DFT results

Crystal & System & Method & Remark & Defect-induced Hf 4f core-level binding-energy shift without final-state effects, for an individual atom 2.8 Å from the defect centre [eV] & Defect-induced O 1s core-level binding-energy shift without final-state effects, for an individual atom 2.8 Å from the defect centre [eV] & Mean initial-state Hf 4f core-level shift (CLS) in binding energy due to the defect for 2 atoms at 3.2 Å from its centre [eV] & Defect-induced Ti 2p core-level binding-energy shift without final-state effects, for an individual atom 3.2 Å from the defect centre [eV] & Defect-induced N 1s core-level binding-energy shift without final-state effects, for an individual atom 3.3 Å from the defect centre [eV] & Defect-induced Ti 2p core-level binding-energy shift without final-state effects, for an individual atom 3.4 Å from the defect centre [eV] \\
\hline
TiN(001)/a-HfO$_2$/TiN(001) stack with 5.2 extra O atoms per nm² & interstitial H (2.4 Å into the amorphous HfO2 from the electrode's outer plane; nearest its centre are H at 0.0 Å, O at 1.0 Å and O at 2.5 Å) in a stack & PBEsol on r2SCAN geometries & atoms' shifts narrowly missed their lab check; one small model of the interface; the stack has a lower, rebuilt form & 0.07 & 0.05 & 0.00 & 0.01 & 0.10 & 0.07 \\